- Bi2In2Au7Ag [#12]: DFT-r2SCAN real part of the relative permittivity at 633 nm -23, imaginary part of the dielectric function at 633 nm 14
- InCuMg4 [#15]: DFT-r2SCAN real part of the relative permittivity at 633 nm -26, imaginary part of the dielectric function at 633 nm 21
- Sr2MgAg3Ga4 [P-4m2]: DFT-r2SCAN real part of the relative permittivity at 633 nm -14, imaginary part of the dielectric function at 633 nm 10
- FeMn3 [#65]: DFT-r2SCAN real part of the relative permittivity at 633 nm 2.6, imaginary part of the dielectric function at 633 nm 29
- Y4Pd3Al [Pmm2]: DFT-r2SCAN real part of the relative permittivity at 633 nm -3.8, imaginary part of the dielectric function at 633 nm 14
- CoFeYSi2 [#119]: DFT-r2SCAN real part of the relative permittivity at 633 nm -0.89, imaginary part of the dielectric function at 633 nm 13
- In3LaCa2 [#65]: DFT-r2SCAN real part of the relative permittivity at 633 nm -6.8, imaginary part of the dielectric function at 633 nm 21
- CoFeMnV [#216]: DFT-r2SCAN real part of the relative permittivity at 633 nm 10, imaginary part of the dielectric function at 633 nm 29
- Sn3Pt4Ca2 [#64]: DFT-r2SCAN real part of the relative permittivity at 633 nm -7.3, imaginary part of the dielectric function at 633 nm 12
- MgRhAuZn [Pmmm]: DFT-r2SCAN real part of the relative permittivity at 633 nm -2.6, imaginary part of the dielectric function at 633 nm 16
- Y5Ge2B8 [#127]: DFT-r2SCAN real part of the relative permittivity at 633 nm 5.6, imaginary part of the dielectric function at 633 nm 13
- GdBa2O4 [#139]: DFT-r2SCAN real part of the relative permittivity at 633 nm -1.5, imaginary part of the dielectric function at 633 nm 0.91
- AlCrPt2 [#123]: DFT-r2SCAN real part of the relative permittivity at 633 nm -0.30, imaginary part of the dielectric function at 633 nm 30
- CuCaSrTe3 [#63]: r2SCAN+rVV10 real part of the relative permittivity at 633 nm 3.6, imaginary part of the dielectric function at 633 nm 0.67
- LaScIr2Al [I-4m2]: DFT-r2SCAN real part of the relative permittivity at 633 nm 7.7, imaginary part of the dielectric function at 633 nm 17
- Sc6As2Se3S [C2/m]: DFT-r2SCAN real part of the relative permittivity at 633 nm 2.1, imaginary part of the dielectric function at 633 nm 4.1